When CaYAuTe$_{3}$ (Cmcm) is calculated with r²SCAN (remark: doubtful), the ⟨ε$_{∞}$⟩ is 9.574 and the direction-averaged n(0) is 3.094.